orthorhombic Cs₂NaBi (space group No. 63) | r2SCAN | crystal density: 4.07 g/cm^3 | energy of cohesion: 1.69 eV per atom
orthorhombic NiAuSn₂Bi₄ (space group No. 31) | r²SCAN+rVV10 | V/N: 26.2 A^3/atom
tetragonal Zr₂VBi (space group No. 140) | r2SCAN | bulk modulus: 87 GPa
monoclinic PdHf₂O₆ (space group No. 15) | r2SCAN | crystal density: 8.54 g/cm^3 | energy above the lowest-energy combination of other phases: 75 meV/atom | energy of cohesion: 6.37 eV per atom
tetragonal VF₄ (space group No. 139), element: V | r²SCAN+U+V (U and V by linear response) | largest atomic magnetic moment from r²SCAN+U+V: 0.78 μB
hexagonal Mg₂Fe₃SbO₉ (space group No. 193) | r²SCAN+U | net magnetic moment μ: 0.00 μ_B/atom
trigonal ZnNiFeInO₅ (space group No. 156) | r²SCAN+U | calculated energy gap: 1.70 eV
Cs3Fe3Ru4O16 (space group P-43m) | r²SCAN+U | G: 18 GPa | elastic modulus: 46 GPa
orthorhombic ScGaTiO₅ (space group No. 62), without spin polarization | r²SCAN+U | enthalpy of formation: -3.12 eV per atom
triclinic Ag₂SiO₅ (space group No. 2) | r2SCAN | crystal density: 4.71 g/cm^3 | energy above the lowest-energy combination of other phases: 51 meV/atom | energy of cohesion: 4.24 eV per atom | D(EF): 0.16 per eV per atom
Li2Fe3N3 (space group P1) | r2SCAN | G: 54 GPa | elastic modulus: 140 GPa
V2AuGe (space group P1) | r2SCAN | crystal density: 10.29 g/cm^3 | energy above the lowest-energy combination of other phases: 62 meV/atom | energy of cohesion: 4.43 eV per atom | D(EF): 0.45 per eV per atom
cubic Nb₃Fe₂Pd (space group No. 227) | r2SCAN | V/N: 15.8 A^3/atom
orthorhombic Y₄GaN₅ (space group No. 63) | r2SCAN | calculated energy gap: 1.02 eV
Tutton salt Tl₂Mn(SO₄)₂·6H₂O | r²SCAN+U+rVV10 (remark: the magnetic order is undecided) | largest site-resolved magnetic moment: 4.27 μB | μ_0M_s: 0.17 T | E(lowest non-FM order) − E(FM): 0.0 meV per magnetic atom
monoclinic YZrIrO₆ (space group No. 14) | r2SCAN | enthalpy of formation: -2.64 eV per atom